First-principles data

## baddeleyite-type hafnium(IV) oxide, Se on the O site (SeO), O site, CN = 3 (Hf), d_avg = 2.08 Å, M = 1 μB (q = +3), 0 μB (q = +2)
r2SCAN results
remark: it has rearranged away from the named sites; one charge is never the lowest (negative U); the host also self-traps holes; such barriers missed their lab check, and real ones can be far lower
classical thermal barrier for hole capture from the 1D configuration-coordinate model, starting charge state +2: 0.04 eV
Marcus-theory energy barrier to hole capture, initial charge +2: 0.04 eV